4H-carborundum (space group No. 186), (Sc_Si–Mg_Si) defect complex, 4H polytype, charge +1, spin 2, on the hexagonal site of Si and the quasi-cubic site of Si, about Cs symmetry, nucleus: Mg with 4 C at 2.09 to 2.15 Å, part of the defect, 5.08 Å from the atom with the most spin by HSE06 (remark: the ground state is unsure) -> ²⁵Mg nuclear quadrupole coupling constant -1.31 MHz, nuclear quadrupole coupling asymmetry η 0.50, spin density integrated over the atom's Voronoi cell 0.156 electrons, s contribution to the site's PAW-sphere spin magnetisation -0.012 electrons, atomic p spin population ρ_p (PAW sphere) 0.059 electrons, d-projected spin magnetization within the atom's PAW sphere 0.021 electrons
magnesium monoxide, (Ga_Mg–Ga_Mg) defect complex, charge -1, spin 1/2, about C2h symmetry, nucleus: Mg with 6 O at 2.01 to 2.12 Å, 4.24 Å from the atom with the most spin, mean of 4 alike by HSE06 (remark: this charge is never the stable one) -> ²⁵Mg nuclear quadrupole coupling constant -4.44 MHz, nuclear quadrupole coupling asymmetry η 0.11, spin density integrated over the atom's Voronoi cell 0.004 electrons, s contribution to the site's PAW-sphere spin magnetisation 0.001 electrons, atomic p spin population ρ_p (PAW sphere) 0.001 electrons
gallium mononitride, (Mg_Ga–Li_Ga) defect complex, charge -1, spin 1, about Cs symmetry, nucleus: Mg with 4 N at 2.02 to 2.05 Å, part of the defect, 2.04 Å from the atom with the most spin by DD-PBE0 on HSE06 geometries -> ²⁵Mg nuclear quadrupole coupling constant 5.59 MHz, spin density integrated over the atom's Voronoi cell 0.005 electrons
β-Ga2O3 (space group C2/m), Mg on Ga's site next to Mg on Ga's site, charge 0, spin 1, on the Ga site with 4 O at a mean 1.84 Å and the Ga site with 6 O at a mean 2.00 Å, about C1 symmetry, nucleus: Mg with 4 O at 1.87 to 1.99 Å, part of the defect, 1.97 Å from the atom with the most spin by HSE06 -> ²⁵Mg nuclear quadrupole coupling constant -17.0 MHz, nuclear quadrupole coupling asymmetry η 0.10, spin density integrated over the atom's Voronoi cell -0.007 electrons, s contribution to the site's PAW-sphere spin magnetisation -0.003 electrons, atomic p spin population ρ_p (PAW sphere) -0.003 electrons
monoclinic zirconium oxide (space group No. 14), (Mg_Zr–Hf_Zr) defect complex, charge -1, spin 1/2, about C1 symmetry, nucleus: Mg with 6 O at 2.02 to 2.24 Å, part of the defect, 2.18 Å from the atom with the most spin by DD-PBE0 on HSE06 geometries (remark: this charge is never the stable one) -> ²⁵Mg nuclear quadrupole coupling constant 4.90 MHz, spin density integrated over the atom's Voronoi cell -0.004 electrons
monoclinic HfO2 (space group P21/c), Mg on Hf's site next to W on Hf's site, charge -2, spin 1, about C1 symmetry, nucleus: Mg with 6 O at 2.03 to 2.25 Å, part of the defect, 3.16 Å from the atom with the most spin by r²SCAN on HSE06 geometries -> ²⁵Mg nuclear quadrupole coupling constant 3.78 MHz, spin density integrated over the atom's Voronoi cell 0.002 electrons
aluminium nitride, (Mg_Al–Hf_Al) defect complex, charge -1, spin 1/2, about Cs symmetry, nucleus: Mg with 4 N at 2.01 to 2.07 Å, part of the defect, 3.11 Å from the atom with the most spin by PBEsol on HSE06 geometries -> ²⁵Mg nuclear quadrupole coupling constant 5.54 MHz, spin density integrated over the atom's Voronoi cell 0.001 electrons